Calculated properties

* 4H SiC (0001) slab with one H on every top Si atom, recoil ejection of SiH from the surface, kick 25° from the outward normal at a random open azimuth to the group SiH as a whole, which has 3 Si-C bonds to the surface and whose Si lies 1.49 Å below the highest atom, 0.98 nm² cell at 0 K: r²SCAN molecular dynamics (remark: not checked against measurements) outward kinetic energy left to the SiH once it has escaped (estimated after a recoil of 14.91 eV) 0.75 eV, outward kinetic energy left to the SiH once it has escaped (estimated after a recoil of 16.19 eV) 1.91 eV